First-principles data

When one NO molecule in low-density amorphous form of SiO2 (lowest-energy solute site in one amorphous cell, centred 3.11 Å from the nearest atom of the solute-free host, minimum solute–host separation r(N–O) = 2.94 Å) is calculated with r2SCAN+rVV10 (remark: not checked against measurements; the glass is a bond-switching model; the search can miss sites where the gas takes an electron or reacts), the solution energy (from the free gas, negative if bound) is -0.31 eV and the zero-point correction to the solution energy is 0.02 eV.